Computed values

Formula  Case  Functional  Remark  per-cell infrared absorption intensity for light polarized normal to the surface [km/mol]
amorphous SiO2 with 4.1 OH per nm²  band of the Si-O stretch of OH bonded to Si (mixed with the bend of OH bonded to Si; motion of the slab's own bonds; the higher in wavenumber of 2 such; one mode per cell) at the reacting site before the step O-H* + O-SiH3* → (O)2SiH2* + H2 (earlier: SiH3(NiPr2) binds at O-H and loses NiPr2 as HNiPr2), 1.5 nm² cell  r2SCAN+rVV10  not checked against measurements; one small patch, and a learned potential made the glass  1.7
bare a-InGaZnO4  band of the antisymmetric C-H stretch of CH3 bonded to two Zn (the lower in wavenumber of 2 such; one mode per cell) at the reacting site after the step AlMe2* → AlMe* + Me* (earlier: AlMe3 monomer dissociates at its bond to Me), A_cell = 1.2 nm²  rev-vdW-DF2  not checked against measurements; one small patch, and a learned potential made the glass; the product may have lower forms  0.3
hydroxylated α-Al2O3(0001) with a bridging OH density of 15.3 nm⁻²  band of the skeletal bend at CH bonded to two C (mixed with the C-C stretch of CH bonded to two C; bend of CH bonded to two C; the highest in wavenumber of 4 such; one mode per cell) at the reacting site after the step O-H* + SiPh(OMe)3 → O-SiPh(OMe)2* + MeOH, A_cell = 1.4 nm²  r2SCAN+rVV10  not checked against measurements; the product may have lower forms  0.9
clean (0001) surface of ruthenium  band of the C-H stretch of CH3 bonded to Ru and Si (the 3rd highest in wavenumber of 3 such; one mode per cell) at the reacting site before the step Cl* + SiMe3* → SiMe3Cl (earlier: SiMe3Cl dissociates at its bond to Cl), A_cell = 1.0 nm²  rev-vdW-DF2  not checked against measurements  0.5